First-principles data

Q: What does DFT-PBEsol give for a substitutional Co impurity at the Fe site (Co_Fe) (next to 7 Al and 3 Fe) in LaFe₅Al₇ (space group C2) (1 in every 10 substituted)?
A: The DOS within ~0.4 eV of E_F is 0.699 states/eV per atom, the spin polarization around the Fermi energy is -18.11 %, the total magnetization of the cell is 14.75 Bohr magnetons and the max. atomic spin moment m_s is 2.056 Bohr magnetons.

Task: estimate the DFT-HSE06 result for a (10-10) slab of Ta₂Fe₃Ga (space group P6₃/mmc) (12.5 Å thick) (remark: doubtful: it includes the strain energy of another functional's geometry).
Answer: surface energy 2.44 J/m^2

Q: What does DFT-HSE06 give for a neutral F vacancy (V_F) in CuF₃ (space group P6₃22) (24-site supercell) (remark: doubtful)?
A: The calculated largest energy gap near the Fermi level is 1.277 eV, the calculated E_LUMO − E_HOMO is 1.277 eV and the max. atomic spin moment m_s is 1.203 Bohr magnetons.

Q: What does DFT-PBEsol give for a film with its surfaces parallel to the (100) planes of FeGe₂ (around 9 angstroms thick, outermost germanium swapped out for tin)?
A: The ⟨d_NN⟩ is 2.471 Å, the distance between the outermost atomic planes is 8.421 Å and the shortest interatomic distance between a substituted site and the remainder of the film is 2.636 Å.

Task: estimate the HSEsol result for a (100) slab of Ni₇Cu₃ (space group C2/m) (12.3 Å thick).
Answer: calculated band gap 0.00 eV

Task: estimate the DFT-r2SCAN result for ScCuAg₄ (space group R3m).
Answer: ρ_calc 8.581 g/cm³, ⟨d_NN⟩ 2.723 Å, a-axis lattice constant 5.419 Å, cell length c 12.33 Å, mean interatomic distance between copper and its 6 nearest neighbouring atoms 2.582 Å and mean interatomic distance between silver and its 6 nearest neighbouring atoms 2.764 Å

Task: estimate the DFT-r2SCAN result for Fe₆Pt₂PdNi (space group P4mm).
Answer: K_0 188 GPa

Task: estimate the DFT-PBEsol result for a neutral S vacancy (4-fold site) in U2PdS4 (space group Fdd2) (28-atom cell).
Answer: mean outward displacement of first-shell atoms from the defect site 0.092 Å and largest displacement magnitude among host-lattice atoms 0.137 Å